Computed values

| Compound | Symmetry | Functional | Result |
|---|---|---|---|
| Zn3PtSr2 | No. 69 | DFT-r2SCAN | mean atoms-in-molecules (AIM) basin volume for Sr 19.9 Å3; mean atoms-in-molecules (AIM) basin volume for Pt 33.3 Å3; mean atoms-in-molecules (AIM) basin volume for Zn 23.9 Å3 |
| Ag4Mg | No. 12 | DFT-r2SCAN | mean atoms-in-molecules (AIM) basin volume for Mg 6.3 Å3; mean atoms-in-molecules (AIM) basin volume for Ag 20.3 Å3 |
| AgMgSr4 | No. 11 | DFT-r2SCAN | mean atoms-in-molecules (AIM) basin volume for Sr 29.6 Å3; mean atoms-in-molecules (AIM) basin volume for Mg 72.6 Å3; mean atoms-in-molecules (AIM) basin volume for Ag 56.8 Å3 |
| PdKPSe4 | No. 140 | r²SCAN+rVV10 | mean atoms-in-molecules (AIM) basin volume for K 21.1 Å3; mean atoms-in-molecules (AIM) basin volume for Pd 24.3 Å3; mean atoms-in-molecules (AIM) basin volume for P 15.0 Å3; mean atoms-in-molecules (AIM) basin volume for Se 34.1 Å3 |